DFT results

Crystal, System, Theory, Remark, ⁶⁷Zn NQCC (C_Q) [MHz]
a-InGaZnO₄, "Zn atom (bonded to 4 O; to 5 O without the defect; 2.77 Å from the defect) at an O vacancy holding two H (charge +2; as one H on metal and a hydroxyl; the missing O was bonded to 3 In and 1 Ga; nearest metals In at 2.1 Å, In at 2.2 Å, Ga at 2.3 Å, In at 2.4 Å and Ga at 3.4 Å)", LAK on r2SCAN geometries, such values missed their lab check; a learned potential made the glass, -18.1